First-principles data

## Cu2O in Pn-3m
DFT-PBE results
ΔE_f: -0.4 eV per atom
measured: formation enthalpy = -170 kJ/mol (cuprite)

## ScMnB4 in P6/mmm
DFT-r2SCAN results
net magnetization: 0.4 μB per atom

## (N2O)(Br2) in P21
r2SCAN+rVV10 results
ρ: 2.99 g/cc
cohesive energy of the solid: 3.01 eV per atom

## CdInGaTe4 in I-4, No. 82
DFT-r2SCAN results
ΔE_f: -0.5 eV per atom

## Ca2Mn2NiSi3 in P4/nmm, No. 129
DFT-r2SCAN results
net magnetization: 0.0 μB per atom

## B9O in C2/m, No. 12
DFT-r2SCAN results
ΔE vs. competing phases: 15 meV atom⁻¹

## hexagonal perovskite cesium trichlorocuprate(II) in P6122, No. 178
r2SCAN+rVV10 results
ρ: 3.80 g/cc
ΔE vs. competing phases: -26 meV atom⁻¹
cohesive energy of the solid: 3.25 eV per atom

## YAB (yttrium aluminum borate) in R32, No. 155
DFT-r2SCAN results
clamped-ion permittivity ε_∞ computed with the r2SCAN functional: 3.08

## Re3Os4Pd in P-6m2, No. 187, spin-paired calculation
DFT-r2SCAN results
ρ: 20.75 g/cc
cohesive energy of the solid: 7.40 eV per atom
electronic density of states at the Fermi level N(E_F): 0.55 per eV per atom

## LaNiAm2O6 in P2/m, No. 10
DFT-r2SCAN results
ρ: 9.55 g/cc
ΔE vs. competing phases: 61 meV atom⁻¹
cohesive energy of the solid: 5.87 eV per atom
electronic density of states at the Fermi level N(E_F): 0.49 per eV per atom

## CaTc2CAs in Cmcm, No. 63
the learned potential PET-MAD, at its own relaxed structure and not DFT's results
MLIP equilibrium volume V_0: 15.86 Å^3/atom
energy of formation from structural optimisation using only a machine-learning force field: -0.389 eV per atom
energy above hull (E_hull) from relaxation with only a machine learning interatomic potential: 161 meV atom⁻¹

## Mn3RhAl4 in Im-3m, No. 229
DFT-r2SCAN results
volume: 14 Å^3/atom

## YSiI in P-3m1, No. 164
r2SCAN+rVV10 results
calculated E_gap: 0.0 eV

## NaLiB2O4 in P21/c, No. 14
DFT-r2SCAN results
volume: 10 Å^3/atom

## TlCu2TiF9 in Cmm2, No. 35
DFT-r2SCAN results
maximum on-site magnetic moment: 0.72 μ_B
volume magnetization μ_0M: 0.00 T
FM stabilisation energy against the most favourable competing order: -86 meV per magnetic atom

## C2N4TeS in P21/m
r2SCAN+D4 results
net magnetization: 0.0 μB per atom